First-principles data

HSE06 hybrid DFT run on CoSn₄ [Ccce] finished: mean atomic volume = 22 Å³/atom